DFT results

Ba₄ScBi₃O₁₂ (Im3̄m, cubic), neutral antisite scandium on the bismuth sublattice (Sc_Bi), supercell size: 40 atoms, reference: pure elements; HSE06 (remark: doubtful: it includes the strain energy of another functional's geometry); E_form: -7.4 eV
B₅P₂As₂Sb (Imm2, orthorhombic), boron-site mercury (Hg_B) (next to 2 As and 2 Sb), 1-in-25 replacement; LDA (remark: doubtful); total spin magnetic moment of the cell: 0.094 μ_B; maximum site-projected spin moment: 0.024 μ_B
CaTa2O6 (C2/m), (010) surface, 3.8 Å film; HSE06; ⟨dNN⟩: 1.884 Å; vertical distance between the film's topmost and bottommost nuclei: 2.888 Å; minimum distance between any two atoms: 1.797 Å
CaLaCo₄P₄ (P4/mmm, tetragonal), (101) slab, film 7.1 angstroms in thickness; r2SCAN; computed band gap Eg: 0.0 eV
Ra₂SrCd₆As₆ (P3̄1m, trigonal); PET-MAD-S 1.6 (machine-learned potential); formation enthalpy: -0.7 eV per atom
YBiO₄ (I4₁/amd, tetragonal); MACE-MPA-0 (machine-learned potential); formation enthalpy: -2.0 eV per atom
cinnabar-type HgSe (P3221), Ir substituting for Hg, 1 in 12; MACE-MPA-0+D3(BJ) (machine-learned potential); ΔE_sub: 0.7 eV
Sr₂PtCuAl₄ (Pm, monoclinic); HSE06; volume: 22 A^3/atom